{"formula": "ordered Ni2Si0.5Ge0.5", "sg": "Imma, orthorhombic", "xc": "DFT-PBEsol", "ΔHf [eV atom⁻¹]": -0.43}
{"formula": "Ba2Au4ZnGaIn2", "sg": "C222, orthorhombic", "xc": "SOGGA", "average volume per atom [A^3/atom]": 23.5}
{"formula": "LaRh2B2O", "sg": "I4/mmm, tetragonal", "xc": "r2SCAN-L", "average volume per atom [A^3/atom]": 12.8}
{"formula": "Sc3AlN4", "sg": "Pm-3m", "case": "+1.5% biaxial strain in the (001) plane", "xc": "DFT-HSE06", "calculated density [g/cm³]": 4.129, "average nearest-neighbour interatomic distance [angstrom]": 2.186, "min. N–1NN distance [angstrom]": 2.186, "longest N bond length in the first coordination shell [angstrom]": 2.238, "εzz (z normal to the (001) plane) [%]": -0.876}